First-principles data

Compound	Symmetry	Case	Theory	Result
rhombohedral CaGe3Ni3O12Si	R-3	-	HSE06	total magnetic moment per atom 0.30 μB/atom
monoclinic AgAuIn5Pd5	Cm	(100)-plane biaxial strain: +0.5%	r2SCAN	average volume per atom 20.7 Å^3/atom